Calculated properties

C₉H₇FeO₄ (P1̄) | r2SCAN+rVV10 | energy of formation: -0.35 eV/atom
Cs3TlV2O8 (P-3m1) | DFT (r2SCAN) | nearest neighbours (V–O): 1.66 Å | nearest neighbours (Tl–O): 2.26 Å | nearest neighbours (Cs–O): 2.93 Å
Au₅Si (P1) | DFT (r2SCAN) | states at the Fermi level per eV per atom of its element (Au 5d): 0.070 | states at the Fermi level per eV per atom of its element (Si 3p): 0.29
LaNiRhSbP (P4/nmm) | DFT (r2SCAN) | sizes of spin moments (with spin-orbit coupling, Rh): 0.39 μB